{"compound": "Sc2Rh3Sn2", "space_group": "Cm", "method": "r²SCAN", "cell volume per atom [A^3/atom]": 18.2}
{"compound": "ordered In0.75Ga0.25N", "space_group": "I-42m", "method": "MACE-MPA-0 (machine-learned potential)", "cell volume per atom [A^3/atom]": 14.9}
{"compound": "Ga3AlP2NAs", "space_group": "Pm", "method": "r²SCAN", "cell volume per atom [A^3/atom]": 18.4}
{"compound": "ThNCl", "space_group": "P4/nmm", "method": "r²SCAN", "cell volume per atom [A^3/atom]": 19.5}
{"compound": "Mg4SnGeO8", "space_group": "Cm", "method": "PBEsol", "cell volume per atom [A^3/atom]": 10.1}
{"compound": "Zr4SiC2", "space_group": "Cmcm", "method": "PBEsol", "cell volume per atom [A^3/atom]": 15.7}
{"compound": "Rb5H3Cl2", "space_group": "C2/m", "method": "HSE06", "cell volume per atom [A^3/atom]": 31.4}
{"compound": "Ag2In4AsPTe4", "space_group": "C222", "method": "PBEsol", "remark": "doubtful: it relaxed to a cell whose proportions differ from the given one's by over 8%", "cell volume per atom [A^3/atom]": 30.8}
{"compound": "ZrFeNi4", "space_group": "F-43m", "method": "PET-OMat-S (machine-learned potential)", "cell volume per atom [A^3/atom]": 12.7}
{"compound": "Pd13Si2", "space_group": "P-1", "method": "r²SCAN", "cell volume per atom [A^3/atom]": 14.7}
{"compound": "SrCaPd2P2", "space_group": "Pmm2", "method": "vdW-DF2", "cell volume per atom [A^3/atom]": 22.8}
{"compound": "Sc2GeTe4", "space_group": "P-1", "method": "PBEsol", "remark": "doubtful: it relaxed to a cell whose proportions differ from the given one's by over 8%", "cell volume per atom [A^3/atom]": 28.6}